V_O defect in the vicinity of the polar-face 4H-SiC/nitrided SiO2 interface, in a-SiO2 at a distance of 2.3 Å from interface 2, where the 4H-SiC (000-1) C face meets nitrided SiO2, at a position bonded to 2 Si by DFT-HSE06 (remark: one site in one model; shallow levels aren't counted) => equilibrium charge state for E_F = E_VBM of 4H-SiC 2 e, equilibrium charge state at E_F = E_C in 4H-SiC 0.00 e